Simulation summary

compound  space group  case  theory  result
CsBeBr3(010) surface  Cmc21  d_slab = 21.4 Å  DFT-r2SCAN  mean nearest-neighbour (NN) spacing 2.469 angstrom; shortest interatomic distance 2.133 angstrom
MnAl(101) surface  I41/amd  d_slab = 13.2 Å  DFT-PBEsol  mean nearest-neighbour (NN) spacing 2.549 angstrom; slab thickness between the outermost nuclei 12.21 angstrom; shortest interatomic distance 2.530 angstrom